Calculated properties

amorphous SiO2 with 4.1×10¹⁴ OH/cm², tris(acetylacetonato)iridium adsorbed on a full inhibitor layer of (dimethylamino)trimethylsilane (bound by SiMe3(NMe2) + H* → SiC3H9* + C2H7N; 2.8 per nm²), less one molecule per cell,, surface cell area 1.45 nm²
functional: transition-state theory on ωB97M-V//r²SCAN+rVV10
remark: not checked against measurements; one patch of a glass that a learned potential made; the slab has a lower form; with estimated vibrations
Arrhenius activation energy Ea,des for desorption of the intact molecule, T = 250 °C: 0.81 eV
log10(k_des/s⁻¹) for molecular desorption at 150 °C: 9.2
log10(k_des/s⁻¹) for molecular desorption at 250 °C: 11.0
log10(k_des/s⁻¹) for molecular desorption at 350 °C: 12.3

clean W(110) surface, MoF6 adsorbed on a full inhibitor layer of butanethiol (bound by BuSH → C4H9* + S* + ½ H2; 2.7 per nm²), surface cell area 1.48 nm²
functional: transition-state theory on r²SCAN+rVV10
remark: not checked against measurements; the inhibitors move aside, over an unknown barrier; with estimated vibrations
Arrhenius activation energy Ea,des for desorption of the intact molecule, T = 400 °C: 2.18 eV
log10 of the pre-exponential for desorption of the adsorbed molecule without reaction, in s⁻¹, at 400 °C: 16.6
log10(k_des/s⁻¹) for molecular desorption at 250 °C: -4.5
log10(k_des/s⁻¹) for molecular desorption at 400 °C: 0.3
log10(k_des/s⁻¹) for molecular desorption at 550 °C: 3.2

amorphous Si3N4 with surface densities of 4.3 NH2 and 4.3 NH per nm², benzenethiol adsorbed, surface cell area 1.16 nm²
functional: transition-state theory on r²SCAN+rVV10
remark: not checked against measurements; one patch of a glass that a learned potential made; the slab has a lower form
Arrhenius activation energy Ea,des for desorption of the intact molecule, T = 250 °C: 0.71 eV
log10 of the pre-exponential for desorption of the adsorbed molecule without reaction, in s⁻¹, at 250 °C: 17.2
log10(k_des/s⁻¹) for molecular desorption at 150 °C: 8.7
log10(k_des/s⁻¹) for molecular desorption at 250 °C: 10.4
log10(k_des/s⁻¹) for molecular desorption at 350 °C: 11.4
log10(k_des/s⁻¹) for molecular desorption at 450 °C: 12.2

clean Ru(0001) surface, HfCl4 adsorbed on a full inhibitor layer of pentanenitrile (bound by BuCN → C5H8N* + ½ H2; 2.5 per nm²), surface cell area 1.57 nm²
functional: transition-state theory on r²SCAN+rVV10
remark: not checked against measurements; the inhibitors move aside, over an unknown barrier; with estimated vibrations
Arrhenius activation energy Ea,des for desorption of the intact molecule, T = 250 °C: 2.22 eV
log10 of the pre-exponential for desorption of the adsorbed molecule without reaction, in s⁻¹, at 250 °C: 17.6
log10(k_des/s⁻¹) for molecular desorption at 150 °C: -8.9
log10(k_des/s⁻¹) for molecular desorption at 250 °C: -3.8
log10(k_des/s⁻¹) for molecular desorption at 350 °C: -0.4

amorphous HfO2 with 6.7×10¹⁴ OH/cm², tetrakis(dimethylamido)hafnium adsorbed on a full inhibitor layer of butanethiol (bound by BuSH + OH* → C4H9S* + H2O; 3.3 per nm²), surface cell area 1.19 nm²
functional: transition-state theory on r²SCAN+rVV10
remark: not checked against measurements; one patch of a glass that a learned potential made; with estimated vibrations
Arrhenius activation energy Ea,des for desorption of the intact molecule, T = 250 °C: 0.74 eV
log10 of the pre-exponential for desorption of the adsorbed molecule without reaction, in s⁻¹, at 250 °C: 19.1
log10(k_des/s⁻¹) for molecular desorption at 150 °C: 10.2
log10(k_des/s⁻¹) for molecular desorption at 250 °C: 12.0
log10(k_des/s⁻¹) for molecular desorption at 350 °C: 13.1

H-terminated Si(100)-(2×1), one H per surface dimer atom, bis(ethylcyclopentadienyl)ruthenium adsorbed on a full inhibitor layer of butylphosphonic acid (bound by BuPO3H2 + H* → PC4H10O3* + H2; 5.1 per nm²), less one molecule per cell,, surface cell area 1.18 nm²
functional: transition-state theory on HSE06-D3(BJ)//r²SCAN+rVV10
remark: not checked against measurements; with estimated vibrations
Arrhenius activation energy Ea,des for desorption of the intact molecule, T = 250 °C: 0.64 eV
log10(k_des/s⁻¹) for molecular desorption at 150 °C: 10.7
log10(k_des/s⁻¹) for molecular desorption at 250 °C: 12.1
log10(k_des/s⁻¹) for molecular desorption at 350 °C: 13.1

amorphous Al2O3 with 7.2×10¹⁴ OH/cm², Mo(CO)6 adsorbed on a full inhibitor layer of pivalic acid (bound by tBuCOOH + OH* → C5H9O2* + H2O; 3.6 per nm²), less one molecule per cell,, surface cell area 1.11 nm²
functional: transition-state theory on r²SCAN+rVV10
remark: not checked against measurements; one patch of a glass that a learned potential made; the slab has a lower form; with estimated vibrations
Arrhenius activation energy Ea,des for desorption of the intact molecule, T = 250 °C: 0.40 eV
log10 of the pre-exponential for desorption of the adsorbed molecule without reaction, in s⁻¹, at 250 °C: 16.4
log10(k_des/s⁻¹) for molecular desorption at 150 °C: 11.6
log10(k_des/s⁻¹) for molecular desorption at 250 °C: 12.5

clean Mo(110) surface, MoCl5 adsorbed on a full inhibitor layer of benzenethiol (bound by PhSH → C6H5* + S* + ½ H2; 2.0 per nm²), less one molecule per cell,, surface cell area 1.54 nm²
functional: transition-state theory on r²SCAN+rVV10
remark: not checked against measurements; with estimated vibrations
Arrhenius activation energy Ea,des for desorption of the intact molecule, T = 400 °C: 6.70 eV
log10 of the pre-exponential for desorption of the adsorbed molecule without reaction, in s⁻¹, at 400 °C: 18.1
log10(k_des/s⁻¹) for molecular desorption at 250 °C: -46.5
log10(k_des/s⁻¹) for molecular desorption at 400 °C: -32.1
log10(k_des/s⁻¹) for molecular desorption at 550 °C: -23.0

model native oxide of Cu: Cu2O(100), bridging OH coverage 5.6 per nm², MoOF4 adsorbed, surface cell area 1.43 nm²
functional: transition-state theory on HSE06-D3(BJ)//r²SCAN+rVV10
remark: not checked against measurements; an electron probably moves on adsorption
Arrhenius activation energy Ea,des for desorption of the intact molecule, T = 250 °C: 1.41 eV
log10(k_des/s⁻¹) for molecular desorption at 150 °C: 0.4
log10(k_des/s⁻¹) for molecular desorption at 250 °C: 3.6
log10(k_des/s⁻¹) for molecular desorption at 350 °C: 5.8
log10(k_des/s⁻¹) for molecular desorption at 450 °C: 7.3

bare TiN(100), chlorotrimethylsilane adsorbed, 1.16 nm² cell
functional: transition-state theory on optB88-vdW//r²SCAN+rVV10
remark: not checked against measurements; its electronic state is in doubt
Arrhenius activation energy Ea,des for desorption of the intact molecule, T = 250 °C: 0.61 eV
log10(k_des/s⁻¹) for molecular desorption at 150 °C: 8.9
log10(k_des/s⁻¹) for molecular desorption at 250 °C: 10.3
log10(k_des/s⁻¹) for molecular desorption at 350 °C: 11.2
log10(k_des/s⁻¹) for molecular desorption at 450 °C: 11.9